DFT results

LAK on r²SCAN geometries run on Cd-doped InAs (F-43m, 6.6×10²⁰ cm⁻³, 3.7% of In sites substituted), periodic array of neutral dopants, at the undoped r2SCAN+rVV10 lattice, no spin-orbit coupling (remark: the same calculation in HSE06 missed its lab check) finished: doping-induced increase in optical bandgap = 0.354 eV, hole optical mass = 0.502 m_e, ħω_p = 1.34 eV
LAK on r²SCAN geometries run on Si-doped β-Ga₂O₃ (C2/m, 8.33% of Ga sites substituted, 3.2×10²¹ cm⁻³), periodic array of neutral dopants, site beside 4 O, at the undoped r2SCAN lattice, no spin-orbit coupling (remark: the same calculation in HSE06 missed its lab check) finished: shift of the absorption onset to higher energy on filling the rigid bands of the undoped host with as many electrons = 1.893 eV, optical effective mass of the undoped host in the rigid-band approximation at the same electron concentration = 0.587 m_e, bare plasma frequency ω_p of the pristine host under rigid-band n-type doping to the same carrier density = 2.73 eV
HSE06 on r²SCAN geometries run on heavily doped InGaZnO₄ (R3m) in which 1.4×10²¹ tantalum atoms per cm³ replace 11.1% of the gallium atoms, crystal with Ga and Zn in separate layers, periodic array of neutral dopants, at the undoped r2SCAN lattice, no spin-orbit coupling (remark: this method missed its lab check) finished: shift of the absorption onset to higher energy on filling the rigid bands of the undoped host with as many electrons = 1.902 eV, optical effective mass of the undoped host in the rigid-band approximation at the same electron concentration = 0.619 m_e, bare plasma frequency ω_p of the pristine host under rigid-band n-type doping to the same carrier density = 2.46 eV
HSE06 on r²SCAN geometries run on c-Ge (Fd-3m) at a substitutional In doping level of 8.1×10²⁰ cm⁻³ (atomic fraction 1.85%), periodic array of neutral dopants, at the undoped r2SCAN lattice, no spin-orbit coupling, conduction band edge taken at L (remark: this method missed its lab check) finished: doping-induced increase in optical bandgap = 0.537 eV, hole optical mass = 0.294 m_e, ħω_p = 1.95 eV
LAK on r²SCAN geometries run on InAs (F-43m) with a substitutional germanium concentration of 1.1×10²¹ cm⁻³ (6.25% of the indium sublattice), periodic array of neutral dopants, at the undoped r2SCAN+rVV10 lattice, no spin-orbit coupling (remark: the same calculation in HSE06 missed its lab check) finished: shift of the absorption onset to higher energy on filling the rigid bands of the undoped host with as many electrons = 1.425 eV, optical effective mass of the undoped host in the rigid-band approximation at the same electron concentration = 0.270 m_e, bare plasma frequency ω_p of the pristine host under rigid-band n-type doping to the same carrier density = 2.38 eV
TASK on r²SCAN geometries run on Si-doped InAs (F-43m, 6.6×10²⁰ cm⁻³, 3.7% of In sites substituted), periodic array of neutral dopants, at the undoped r2SCAN+rVV10 lattice, no spin-orbit coupling (remark: the same calculation in HSE06 missed its lab check; the sampled k-points may miss some valleys) finished: absorption-edge upshift ΔE (undoped host + jellium, same electron concentration n) = 1.383 eV, optical effective mass for the same electron doping modelled by a uniform neutralising background instead of dopants = 0.263 m_e, bare plasma energy of the jellium-doped host at the same electron density = 1.86 eV
HSE06 on r²SCAN geometries run on Be-doped GaAs (F-43m, 8.1×10²⁰ cm⁻³, 3.7% of Ga sites substituted), periodic array of neutral dopants, at the undoped r2SCAN lattice, no spin-orbit coupling (remark: this method missed its lab check) finished: doping-induced increase in optical bandgap = 0.476 eV, hole optical mass = 0.408 m_e, ħω_p = 1.66 eV
TASK on r²SCAN geometries run on heavily niobium-doped SnO₂ (P42/mnm) with 3.12% tin-site substitution (8.6×10²⁰ cm⁻³), periodic array of neutral dopants, at the undoped r2SCAN lattice, no spin-orbit coupling (remark: the same calculation in HSE06 missed its lab check; dopant states pin the Fermi level, so the carrier count is an estimate) finished: shift of the absorption onset to higher energy on filling the rigid bands of the undoped host with as many electrons = 0.565 eV, optical effective mass of the undoped host in the rigid-band approximation at the same electron concentration = 0.313 m_e, bare plasma frequency ω_p of the pristine host under rigid-band n-type doping to the same carrier density = 1.01 eV